## O interstitial at the asymmetric Σ75 (3 $\bar{4}$ 0)/(2 $\bar{1}$1 10) grain boundary in fcc Ir (misorientation 52.2°), ML-potential energy ranking 2 of 132 (1 = lowest energy), solute loading 0.9 atoms per nm²
PBEsol + spin-orbit coupling + Landauer transport results
remark: the same calculation in r2SCAN missed its lab check on pure metals' clean boundaries
specific resistance added to the clean boundary's: 0.009 fΩ m²
specific resistance: 0.620 fΩ m²
mean electron reflection probability (incident from the (3 -4 0) grain): 54.8 %
mean electron reflection probability (incident from the (2 -11 10) grain): 54.3 %
Landauer conductance per area: 0.8792 ×10¹⁵ S/m²

## Si at the Σ7(321)[$\bar{1}$11] symmetric tilt GB in bcc W, taking the place of tungsten atoms, 2.66 solute atoms per square nanometre
LAK + Landauer transport results
remark: the same calculation in r2SCAN missed its lab check on pure metals' clean boundaries; may not be converged
specific resistance added to the clean boundary's: 0.55 fΩ m²
specific resistance: 1.92 fΩ m²
mean electron reflection probability: 58.2 %
Landauer conductance per area: 0.3028 ×10¹⁵ S/m²

## fcc Cu Σ11 (332)[1$\bar{1}$0] symmetric tilt GB with Mg at the boundary, taking the place of copper atoms, 3.34 solute atoms per square nanometre
r2SCAN + Landauer transport results
remark: this method missed its lab check on pure metals' clean boundaries; may not be converged
specific resistance added to the clean boundary's: -0.002 fΩ m²
specific resistance: 0.180 fΩ m²
mean electron reflection probability: 16.8 %
Landauer conductance per area: 0.9333 ×10¹⁵ S/m²